Ti₆GaSn (Pm3̄) by r2SCAN -> d ln μ/d ln V of the magnetic moment μ 0.65, bulk modulus (K) 114 GPa